Calculations on a vacuum-separated HfO$_{2}$ (010) slab containing 6 cation planes and constructed from the antipolar orthorhombic structure (space group Pbca) (indexed using lattice parameters 10.0, 5.2 and 5.0 Å, applied biaxial strain of +1.5%, nothing adsorbed) with r2SCAN+rVV10 (remark: not checked against measurements; it may have no barrier to the lower form; only metastable) yield a diagonal component of the surface stress tensor along the 5.12 Å cell edge (tension positive) of -5.13 N/m, a surface stress in the in-plane direction orthogonal to the 5.12 Å edge of the surface cell (positive values tensile) of -3.51 N/m and an unsigned shear surface stress along the cell's 5.12 Å side of 1.45 N/m.